DFT results

Ba7Mn16P16 (space group P4/mmm) / r²SCAN / largest site-resolved magnetic moment: 3.65 μB / μ0M: 0.00 T / magnitude of the spin polarization at the Fermi level: 0.0 % / energy of the lowest non-ferromagnetic order relative to the ferromagnetic state: -447 meV per magnetic atom
monoclinic Sr₂MnIF₅ (space group C2/m, no. 12) / r²SCAN / largest site-resolved magnetic moment: 4.12 μB / μ0M: 0.00 T / energy of the lowest non-ferromagnetic order relative to the ferromagnetic state: -19 meV per magnetic atom